Simulation summary

We ran harmonic transition-state theory on RPBE//rev-vdW-DF2 on the dissociation of adsorbed H2 into 2 adsorbed H atoms on Ru(10-15) at an EtCp coverage of 2.4 nm⁻² (lateral cell area: 1.69 nm²) (remark: it may split as it lands) and found that its log₁₀ of the forward rate constant kf (s⁻¹) at 200 °C is 10.9, its log₁₀ of the forward rate constant kf (s⁻¹) at 300 °C is 11.3 and its log₁₀ of the forward rate constant kf (s⁻¹) at 400 °C is 11.6.